Calculated properties

Cd₃Zn₂Se₃STe (space group Cm); HSE06; calculated electronic band gap 1.31 eV
Sc₂InAlN₄ (space group P3m1), 8 GPa; HSE06; calculated electronic band gap 2.20 eV
NiAs-type PtSn (space group P6₃/mmc), -0.75% isotropic strain within the (0001) plane; r2SCAN; calculated electronic band gap 0.00 eV [lab value: unstrained PtSn (B8_1, P63/mmc): band gap 0 eV (a metal, no gap)]
Hf₃STe₃Se₂ (space group P1); HSE06+D3(BJ) (remark: doubtful); calculated electronic band gap 0.55 eV
CaHfAu₂ (space group P4/mmm); r2SCAN; calculated electronic band gap 0.00 eV
Zn₂LaS₃ (space group P3̄m1); r2SCAN; calculated electronic band gap 0.00 eV
Rb₂PdSe₂ (space group Immm); LDA; calculated electronic band gap 0.72 eV
Na8SeO3 (space group Pm-3m); HSE06; calculated electronic band gap 2.86 eV
Ag₂CuAsSe₄ (space group I4̄); HSE06; calculated electronic band gap 0.67 eV
Sc₃LaAl₈ (space group P3m1); LDA; calculated electronic band gap 0.00 eV
Zn₄Se₂STe (space group Pm); LDA (VWN); calculated electronic band gap 1.07 eV
pyrite-type PbO₂, shear strain of +3% between the [110] and [001] directions; PBEsol; calculated electronic band gap 0.00 eV [lab value: unstrained PbO2 (β, P42/mnm): optical gap 1.7 eV]
PdPt2Bi2 (space group R-3m), -2% biaxial strain in the (0001) plane; r2SCAN; calculated electronic band gap 0.00 eV
HfTi₃N₂ (space group Imma); LDA; calculated electronic band gap 0.00 eV
Ga₃AlBSb₅ (space group Imm2); HSE06; calculated electronic band gap 0.57 eV
BeZn₂STeSe (space group C2); PBEsol+D3; calculated electronic band gap 1.54 eV